Calculated properties

When Ti9Sc2Al25 (#71) (middle dopant–dopant configuration) is calculated with HSE12s (remark: doubtful: it includes the strain energy of another functional's geometry), the pairwise interaction energy ΔE_int (positive = repulsive) is -0.357 eV.
When Cs6Li9S2Br13 (#8) (close dopant pair) is calculated with r2SCAN, the pairwise interaction energy ΔE_int (positive = repulsive) is -2.097 eV.
We ran PET-OMat-S+D3(BJ) (machine-learned potential) on In7GaGeP7 (#1) (two solute atoms far from each other) and found that its pairwise interaction energy ΔE_int (positive = repulsive) is 0.171 eV.
We ran PET-OMat-S+D3(BJ) (machine-learned potential) on ordered In1.5Ga10.5Te5BrS6 (#143) (close dopant pair) and found that its pairwise interaction energy ΔE_int (positive = repulsive) is 0.799 eV.